amorphous InGaZnO4 of low density (5.53 g/cm³), O atom (bonded to 1 Ga and 3 Zn; 2.89 Å from the defect) at an O vacancy holding one H (charge -1; as H on metal; the missing O was bonded to 1 In, 1 Ga and 1 Zn; nearest metals Zn at 1.8 Å, In at 2.4 Å, Ga at 2.8 Å, In at 2.9 Å and Zn at 3.0 Å) by LAK on r2SCAN geometries (remark: such values missed their lab check; a learned potential made the glass; metals trap two of the electrons, and in HSE06 such forms are almost never as stable as charge +1; includes a lasting rearrangement of the glass; the sign means little, as η is near 1) => nuclear quadrupole coupling constant C_Q of ¹⁷O -1.89 MHz